Computed values

With HISS, we obtain for a V_O–2H complex near the o-Hf0.5Zr0.5O2(100)/a-SiO2 interface (located 1.8 Å inside the orthorhombic Hf0.5Zr0.5O2 layer from interface 1) (remark: one site in one model; shallow levels aren't counted; the passivant doesn't stay bonded at the defect; the defect moves or rebonds away from this site) a stable charge with the Fermi level at the VBM of orthorhombic Hf0.5Zr0.5O2 of 4 e and a stable charge with the Fermi level at the CBM of orthorhombic Hf0.5Zr0.5O2 of -2 e.